MS-B86bl predicts that Fe6GaGe (P-6m2) has a DOS within ~0.4 eV of EF of 0.616 states/eV per atom, a spin polarisation near the Fermi level of -26.29 % and a largest on-site spin moment of 2.372 μ_B.
r²SCAN+SOC gives a Si_Ga center in PtAuGa2 (#164) (8.33% Si substitution) a DOS within ~0.4 eV of EF of 0.362 states/eV per atom.
DFT-PBEsol predicts that Au3InBi2 (#63) has a cell volume per atom of 24.0 Å³ per atom.
DFT-HSE06 gives a Te_Bi center in IrAgBi2O8 (#10) (1-in-4 replacement) (remark: doubtful: it includes the strain energy of another functional's geometry) a substitution energy E_sub of -0.96 eV.
MACE-MPA-0 (machine-learned potential) predicts that a P_C center in PbCO2Cl (#12) (1-in-8 replacement) (remark: doubtful: the cell's symmetry or starting geometry may have kept it from a lower structure) has a substitution energy E_sub of -0.08 eV.
DFT-HSE06 predicts that a (10-10) film of Zr6CO2 (about 15 Å thick (on the ordered crystal's own axes), with Se for the outermost O) has a theoretical VBM–CBM gap of 0.00 eV.
DFT-HSE06 predicts that Pb substituting for V in A15 V3Ge (Pm-3n) (1 in 24) has a DOS within ~0.4 eV of EF of 0.521 states/eV per atom.
DFT (LDA) gives Zr3Ti2Ag (P4/mmm) a DOS within ~0.4 eV of EF of 1.114 states/eV per atom.
DFT (LDA) predicts that Ni5AlSe2 (I4/mmm) (remark: doubtful: it includes the strain energy of another functional's geometry) has a ΔHf of -0.43 eV per atom.
PET-OMAD-S (machine-learned potential) predicts that cotunnite PbCl2(0 0 1) surface (#62) (film thickness 10.0 Å) has an E_surf of 0.29 J m⁻².
DFT-HSE06 gives a neutral V_Au center in PdAu2Sn2 (#15) (relative to the pure elements, supercell of 30 atoms) (remark: doubtful: it includes the strain energy of another functional's geometry) a defect formation enthalpy ΔHf of 0.48 eV.
DFT-PBEsol predicts that an Al_Mn center in CsMnAs (#129) (1-in-8 replacement) (remark: doubtful: the cell's symmetry or starting geometry may have kept it from a lower structure) has a substitution energy E_sub of -0.40 eV.
SOGGA predicts that Au2AgAl(1 1 0) surface (#123) (film thickness 4.4 Å) (remark: doubtful: it includes the strain energy of another functional's geometry) has an E_surf of 1.20 J m⁻².
DFT-PBEsol gives InGaNAs (Pmc21) a ΔHf of -0.15 eV per atom.
r²SCAN+rVV10 gives CoRhF6(11-20) surface (#148) (film thickness 12.4 Å) (remark: doubtful: the gap is so narrow that the bands may be crossed or inverted) a theoretical VBM–CBM gap of 0.11 eV.
DFT-r2SCAN predicts that NaPd3Si2 (Imm2) has a lattice parameter along the a axis of 7.059 Å, a cell parameter along the b axis of 9.756 Å and a c lattice constant of 5.689 Å.